## Sb4SeS5, two-dimensional (2D) nanosheet
LDA results
calculated electronic band gap: 1.13 eV

## HfSiC2 (space group P3m1)
HSE06@PBE results
calculated electronic band gap: 1.93 eV

## Ta5NbC6 (space group Pmmm)
rSCAN results
calculated electronic band gap: 0.00 eV

## Ga3In9Se9Te2S (space group P31m)
HSE06@PBE results
calculated electronic band gap: 0.81 eV